Q: What does BLYP give for HfZrVS6 (P3m1) (remark: doubtful: it includes the strain energy of another functional's geometry)?
A: The enthalpy of formation is -1.0 eV/atom.

Task: estimate the DFT-PBEsol result for GeAl2 (P-3m1) (remark: doubtful).
Answer: average v_F 13.47 10⁵ m/s

Q: What does PBE+D3(BJ) give for HfVPtTe6 (P3m1) (+1.5% biaxial strain in (0001), no Poisson relaxation)?
A: The electronic DOS in a window of about ±0.2 eV centered on the Fermi energy is 0.517 states/eV per atom, the spin polarization near E_F is 52.97 %, the maximum atom-resolved spin moment is 1.703 μB, the E_strained − E_unstrained is 4.512 meV per atom and the ⟨σ_∥⟩ (tension positive) is 1.815 GPa.

Q: What does DFT-PBEsol give for In5GaAs5Sb (P3m1)?
A: The lowest optical phonon frequency at Γ (imaginary shown as negative) is 24.48 1/cm.